Simulation summary

Compound  Space group  Case  Functional  Result
BaGa(BO3)F2  P63/m, No. 176  H at an interstitial site  r2SCAN with HSE06 band edges  transition level above valence band (+1/-1) 4.78 eV; transition level below conduction band (+1/-1) 2.43 eV
Rb2GeS3  C2/m, No. 12  N at the S position, Wyckoff site 4g, x = 0, y = 0.26, z = 0  HSE06  transition level above valence band (+2/+1) 0.14 eV; transition level below conduction band (+2/+1) 3.25 eV; transition level above valence band (+1/0) 0.38 eV; transition level below conduction band (+1/0) 3.01 eV; transition level above valence band (0/-1) 1.73 eV; transition level below conduction band (0/-1) 1.66 eV
CdAlAsSe  R3m, No. 160  F at the Se position  r2SCAN+rVV10 with HSE06 band edges  transition level above valence band (+1/-1) 1.18 eV; transition level below conduction band (+1/-1) 0.82 eV
RbZnBe3F9  P-6c2, No. 188  O at the F position, 6k site at (0.42, 0.28, 0.25)  HSE06  transition level above valence band (+1/0) 0.98 eV; transition level below conduction band (+1/0) 7.82 eV; transition level above valence band (0/-1) 4.44 eV; transition level below conduction band (0/-1) 4.36 eV